Calculations on Cl4SSc4Se3 [No. 6] with DD-RSH-CAM with spin-orbit coupling yield a calculated E_gap of 3.85 eV.
With DFT (r2SCAN), we obtain for BiOS2Y [No. 129] a calculated E_gap of 0.97 eV.
Calculations on In7Ir8O30Rb15 [No. 12] with hybrid DFT (HSE06) yield a calculated E_gap of 2.77 eV.
With PBE0, we obtain for AlBMgO4 [No. 11] a calculated E_gap of 7.75 eV.